With RPBE, we obtain for a (211) slab of CaPd4Sb2 (P42/mnm, No. 136) a ΔE_H (RPBE) of -0.28 eV, a ΔE_O (RPBE) of 0.35 eV and a hydrogen adsorption energy minus oxygen adsorption energy calculated with the RPBE functional of -0.63 eV.
Calculations on the (11-3) surface of Ti8Si (C2/m) with GGA-PBEsol yield an electron work function of 3.8 eV.
With r2SCAN+rVV10, we obtain for Sc2TiO5 (Cmc21, No. 36) a crystallographic density D_x of 3.65 g/cc, a decomposition energy (negative if stable) of 6 meV/atom and an energy of cohesion of 7.16 eV per atom.
Calculations on a (110) slab of LiSc3Pt4 (P4/mmm, No. 123) with r2SCAN+rVV10 yield an electron work function of 3.9 eV.
Calculations on Ba2Ir3O8 (C2/m) with r2SCAN meta-GGA yield an elongation of the equilibrium crystal habit of 1.29, a Wulff shape flatness of 1.171, a percentage area of the main crystallographic form in the equilibrium habit of 25 %, a weighted surface energy of the Wulff shape of 0.84 J m-2, a formation energy at a particle size of 5 nm of -1.478 eV per atom and an equilibrium crystal shape (ECS) sphericity Ψ of 0.92.
Calculations on Hg2Mo2O7 (P-1) with r2SCAN meta-GGA yield a net magnetization of 0.0 μB/atom.
Calculations on BaGaSi (P-6m2) with r2SCAN meta-GGA yield a bulk modulus of 54 GPa.
With r2SCAN meta-GGA, we obtain for Ag3SnTe3 (P21/c, No. 14) a calculated smallest direct gap of 0.33 eV.
Calculations on CaCd4O5 (P-6m2) with r2SCAN meta-GGA yield a formation enthalpy of -1.6 eV per atom.
Calculations on Cs2PdBi2 (Cmcm, No. 63) with r2SCAN+rVV10 yield a formation enthalpy of -0.5 eV per atom.
With r2SCAN+rVV10, we obtain for Hg3ZnS4 (P-43m, No. 215) a formation enthalpy of -0.4 eV per atom.
Calculations on the (10-12) surface of Fe2Co3Ge (P-3m1) (slab: large) with RPBE yield a ΔE_C (RPBE) of 1.59 eV, a ΔE_O (RPBE) of -0.41 eV and a carbon adsorption energy minus oxygen adsorption energy calculated with the RPBE functional of 2.00 eV.
With r2SCAN+rVV10, at 300 K with vibrations, we obtain for Mg3V2O8 (Cmce) a phonon-corrected volume V at 300 K from the r2SCAN meta-GGA of 11.03 Å3/atom.
With r2SCAN meta-GGA, we obtain for zinc molybdate (P2/c, No. 13) a formation enthalpy of -2.0 eV per atom. Experimentally, ZnMoO4 (P-1) has a formation enthalpy of -1139.7 kJ/mol.
With r2SCAN+rVV10, we obtain for Na2CdGe2Se6 (Cc, No. 9) a crystallographic density D_x of 4.32 g/cc, a decomposition energy (negative if stable) of 5 meV/atom and an energy of cohesion of 3.24 eV per atom.
With DD-RSH-CAM, we obtain for B1 magnesium sulfide a calculated DD-RSH-CAM direct–fundamental gap difference E_g,dir − E_g of 0.99 eV.